Computed values

monoclinic gallium(III) oxide, C-on-O substitution / DFT (r2SCAN) (remark: C_O(+5) may not be converged) / transition level ε(+5/+4) measured from the VBM -0.32 eV
Y3CuGeSe7 [P63], interstitial H / r²SCAN with HSE06 band edges / transition level ε(+1/−1) measured from the VBM 1.09 eV / transition level ε(+1/−1) measured down from the CBM 0.97 eV
K2LiInAs2 [#64], Mg-on-In substitution / r²SCAN+rVV10 with HSE06 band edges / transition level ε(0/−1) measured from the VBM 0.07 eV / transition level ε(0/−1) measured down from the CBM 1.35 eV
Ag4HgGe2S7 [#9], Hg on the Ge site, site 4a at 0.35 0.33 0.78 / r²SCAN with HSE06 band edges (remark: further charges may be stable) / transition level ε(0/−2) measured from the VBM 0.59 eV / transition level ε(0/−2) measured down from the CBM 1.04 eV
Tm3B5O12 [#53], O self-interstitial / DD-RSH-CAM (remark: 4f levels left out) / transition level ε(+2/+1) measured from the VBM 1.99 eV / transition level ε(+2/+1) measured down from the CBM 6.96 eV / transition level ε(+1/0) measured from the VBM 2.12 eV / transition level ε(+1/0) measured down from the CBM 6.82 eV / transition level ε(0/−1) measured from the VBM 4.76 eV / transition level ε(0/−1) measured down from the CBM 4.19 eV
RhSbAs [#14], Si-on-As substitution / hybrid DFT (HSE06) / transition level ε(0/−1) measured from the VBM 0.00 eV / transition level ε(0/−1) measured down from the CBM 0.59 eV
chalcopyrite AGSe [#122], Tm-on-Ag substitution / hybrid DFT (HSE06) (remark: further charges may be stable; 4f levels left out) / transition level ε(+2/+1) measured from the VBM 1.38 eV / transition level ε(+2/+1) measured down from the CBM 0.06 eV / transition level ε(+1/0) measured from the VBM 1.42 eV / transition level ε(+1/0) measured down from the CBM 0.01 eV
alpha-quartz silicon dioxide, As-on-Si substitution / hybrid DFT (HSE06) / transition level ε(+1/0) measured from the VBM 4.30 eV / transition level ε(+1/0) measured down from the CBM 3.51 eV / transition level ε(0/−1) measured from the VBM 4.46 eV / transition level ε(0/−1) measured down from the CBM 3.35 eV
BaSi(PO4)2 [#12], Nb-on-Si substitution / hybrid DFT (HSE06) / transition level ε(−2/−3) measured from the VBM 6.83 eV / transition level ε(−2/−3) measured down from the CBM 0.56 eV
SrCaZnP2 [#36], Zn vacancy / DD-RSH-CAM / transition level ε(+2/−2) measured from the VBM 0.31 eV / transition level ε(+2/−2) measured down from the CBM 0.91 eV
N-wollastonite (YSiO2N) [#15], interstitial H atom / r²SCAN with HSE06 band edges (remark: By its imaginary polar vibration the perfect crystal would distort at 0 K, and these numbers are for the undistorted form) / transition level ε(+1/−1) measured from the VBM 3.72 eV / transition level ε(+1/−1) measured down from the CBM 2.05 eV
barium dititanate (BaTi2O5) [#62], N-on-O substitution, site 4c at 0.33 0.25 0.07 / hybrid DFT (HSE06) (remark: further charges may be stable) / transition level ε(+3/+1) measured from the VBM 1.71 eV / transition level ε(+3/+1) measured down from the CBM 2.83 eV / transition level ε(+1/−1) measured from the VBM 2.04 eV / transition level ε(+1/−1) measured down from the CBM 2.49 eV